Q: What does r²SCAN give for tetragonal gold aluminum sulfide Au₄AlS₄ in I4̄2m, no. 121?
A: The magnetization M is 0.00 Bohr magnetons per atom.

Q: What does r²SCAN give for hexagonal barium vanadium oxide Ba₁₀V₆O₂₅ in P6̄, no. 174?
A: The modulus of elasticity in shear is 26 GPa and the modulus of elasticity in tension is 68 GPa.

Q: What does r²SCAN give for Na2PbS2 in P-3m1?
A: The theoretical bandgap is 2.06 eV.

Q: What does r²SCAN give for tetragonal W-Mn-Ni-Hg compound WMn₄Ni₈Hg₈ in P4/m, no. 83?
A: The modulus of elasticity in shear is 29 GPa and the modulus of elasticity in tension is 75 GPa.

Task: estimate the r2SCAN, averaged at 300 K, over all directions result for triclinic copper gallium aluminum oxide Cu₃Ga₂Al₉O₁₈ in P1̄, no. 2.
Answer: avg. m_h* 3.48 m0

Q: What does r²SCAN give for hexagonal ordered Ba₀.₅Sr₁.₅MnTiO₆ in P6₃/mmc, no. 194?
A: The maximum local moment m_max is 2.42 μ_B, the J_s is 0.00 T and the magnetic energy difference ΔE = E_other − E_FM (lowest-energy other order) is -27 meV per magnetic atom.

Task: estimate the a learned potential, on a structure that the potential relaxed and DFT didn't result for triclinic strontium bismuth oxide SrBi₈O₁₃ in P1, no. 1.
Answer: V_MLIP (MLIP-relaxed geometry, not DFT-relaxed) 17.91 Å3/atom, formation energy from a machine-learning potential on its own relaxed structure without DFT relaxation -1.336 eV per atom and MLIP energy above competing phases (MLIP-relaxed structure, no DFT relaxation) 50 meV atom⁻¹

Task: estimate the r²SCAN result for a neutral nitrogen vacancy in orthorhombic zirconium rhenium nitride Zr₃Re₁₀N₂₀ in Pnnm, no. 58 (nitrogen chemical potential at its upper limit).
Answer: E_form 0.26 eV